Calculated properties

Within r²SCAN+rVV10, the (2-1-13) surface of Sc3RhO6 (R3) (remark: may be polar) is found to have a γ_surf of 2.0 J/m^2.